Simulation summary

Formula, Space group, System, Method, Remark, Result, measured
HfZr3Ge2Si6, C2, -, PET-OMat-S (machine-learned potential), -, VRH shear modulus G 80.49 GPa; Young's modulus (Voigt–Reuss–Hill average) 196.9 GPa; highest zone-center phonon frequency of the computed cell 329.0 cm^-1; mixing enthalpy with respect to C2 Hf2GeSi3 and C2 Zr2GeSi3 -0.177 meV per atom, -
Ag3Cu3Sn2, "Pm, No. 6", -, DFT-PBEsol, -, formation energy 0.01 eV/atom, -
AlAs3GaIn, "P3m1, No. 156", -, DFT-PBE, -, unit cell dimension a 4.162 Å; lattice parameter c 10.22 Å, -
ordered SnS0.5Se0.5, "Pmc21, No. 26", -, DFT (LDA), -, calculated band gap 0.56 eV, -
ordered Si0.5Ge0.5, "Cm, No. 8", "(010) surface plane, H-terminated 6.0 Å slab", HSEsol, -, calculated band gap 2.10 eV, "Si0.5Ge0.5 (alloy, amorphous): optical gap 1.45 eV (film, hydrogenated a-Si,Ge:H, about 50 at.% Ge, glow discharge, Tauc plot)"
PdPtTe4, "P21/c, No. 14", -, PET-MAD-S 1.6+D3(BJ) (machine-learned potential), -, formation energy -0.28 eV/atom, -
PSi, -, 2D slab, DFT (LDA), -, electron affinity χ 4.19 eV, -
Si2Sr, "P4332, No. 212", "Bi substitutional on Si (BiSi), 1 in every 16 substituted", DFT-PBE, doubtful: it includes the strain energy of another functional's geometry, substitutional energy 0.77 eV, -
In2NP, "P3m1, No. 156", "(11-20) surface plane, 7.6 Å thick", DFT-PBE, -, calculated Eg^dir 0.761 eV, -
ε-FeSi, -, "neutral Fe monovacancy (VFe), simulation box of 32 atoms", DFT (LDA), "doubtful: the moment doesn't fit the electron count, so bands are partly filled on this k-mesh", calculated E_LUMO − E_HOMO 0.000 eV, -
ordered In0.5Al0.5N, "I-42d, No. 122", "(110) surface plane, 6.7 Å thick", PBE0@PBE, -, calculated band gap 2.62 eV, "In0.5Al0.5N (alloy, wurtzite, P63mc): optical gap 2.56 eV (film, sputtered on sapphire, degenerate n-type 10^20-10^21 cm-3, Burstein-Moss shifted)"
ordered Sc0.5Al0.5N, "C2/m, No. 12", "Ga substitutional on Al (GaAl), in-plane biaxial strain of +1%, (001) orientation (pseudocubic {311}), 1-in-8 substitution", DFT-PBEsol, -, unit cell dimension a 10.13 Å; length of lattice vector b 3.055 Å; lattice parameter c 5.253 Å; mean distance between the dopant and its 6 nearest neighbours 2.170 Å; per-atom volume change ΔV/V0 0.326 %, -